Compound & Case & Functional & Remark & Energy of the lowest majority-spin VBM-derived level relative to the undoped VBM [eV] & Spectral weight of the lowest level of the split valence band edge (majority spin) [%] & Dopant-induced shift ΔE of the second-lowest sublevel of the majority-spin valence-band edge [eV] & Majority-spin spectral weight of the second-lowest level of the split valence band edge [%] \\
\hline
Zn2SnO4 (P4122) with W on 25% of the Sn sites (3.1×10²¹ cm⁻³) & periodic array of neutral dopants, at the undoped r2SCAN lattice, no spin-orbit coupling & LAK on r²SCAN geometries & not checked against measurements; dopant states pin the Fermi level, so the carrier count is an estimate & -0.202 & 22 & 0.014 & 73 \\